Computed values

crystal  symmetry  functional  result
CCo5Ga2  Cmmm  r²SCAN  mass per unit volume 8.50 g/cm^3; decomposition energy (negative if stable) 157 meV/atom; E_coh 4.55 eV/atom; DOS at E_F 0.44 per eV per atom
Mg4Pt7Sm23  P63mc  r²SCAN  rigidity modulus 22 GPa; Young's modulus 58 GPa
Rb3S32Ta3W13  P-6m2  r²SCAN+rVV10  rigidity modulus 24 GPa; Young's modulus 59 GPa
F2SSi  Amm2  r²SCAN  calculated electronic band gap 4.6 eV